formula; symmetry; system; functional; remark; result; experiment
Ge₂Sb₂Se₅; Cm, No. 8; -0.8% (010) biaxial strain; PBEsol; -; volume 24.8 Å³ per atom; -
MoRu₂Al; Fm3̄m, No. 225; -; MACE-MPA-0 (machine-learned potential); -; volume 14.3 Å³ per atom; -
PtAgCuAl; Pmmm, No. 47; uniaxial strain ∥ [010]: +1%, transverse dimensions constant; EAM (force field); doubtful: it relaxed to a cell whose proportions differ from the given one's by over 8%; "energy relative to the unstrained cell 0.844 meV/atom; uniaxial stress, positive in tension 1.779 GPa"; -
Sr₂Cu₃InO₇; Pmmm, No. 47; +1% uniaxial deformation along [001]; PBE; -; "lattice constant a 3.657 Å; lattice constant b 3.880 Å; lattice constant c 11.66 Å; density 5.946 g/cm³; mean distance to the nearest neighbour 2.055 Å; shortest distance from In to its first shell of neighbours 2.331 Å"; -
GeSc₂Te₄; R3̄m, No. 166; -; LDA; -; volume 28.6 Å³ per atom; -
Pb3CdTe4; Imma; -; HSEsol; -; calculated band gap 0.42 eV; -
Ru₅Ga₃; Cmmm, No. 65; -; PBE; -; "density of states within about 0.2 eV of the Fermi level 0.684 states/eV per atom; spin polarisation near the Fermi level -14.03 %; largest spin moment on one atom 1.389 μB"; -
Ge₄WZrO₈; P2/m, No. 10; -; PET-MAD-S 1.6 (machine-learned potential); -; bulk modulus 56 GPa; -
hexagonal close-packed Ni; -; -; PW91; -; net magnetic moment 0.66 μB per atom; Ni (fcc, Fm-3m): saturation moment per atom 0.604 μB
L12 AuCu₃; -; -; PBEsol; -; elastic Debye temperature 301.9 K; Debye temperature 285 K (calorimetric, ordered)
CuPt-ordered GaP₀.₅As₀.₅; R3m, No. 160; (112̄0)-plane biaxial strain: +1.5%, cell clamped out of plane; PBEsol; -; lowest optical phonon at the zone centre (negative if imaginary) 69.72 cm⁻¹; -
ScPb₂NbO₆; Pmm2, No. 25; +1.6% uniaxial deformation along [010]; LDA; -; volume 13.3 Å³ per atom; -
TiTaRu₄; F4̄3m, No. 216; -; MACE-MPA-0 (machine-learned potential); -; bulk modulus 252 GPa; -
EuFe₂Pt₄Ga₆; Immm, No. 71; -; PBE+U; -; volume 16.4 Å³ per atom; -
MnNiB3O7; Cmme; -; PBE+U; -; formation energy -2.29 eV per atom; -
ordered Ta₀.₂₅Nb₀.₇₅As₀.₅P₀.₅; Cm, No. 8; -; r2SCAN+rVV10; -; density of states within about 0.2 eV of the Fermi level 0.156 states/eV per atom; -